[DFT-LDA] monoclinic MgZn2O3 in #12: volume = 9.4 Å³/atom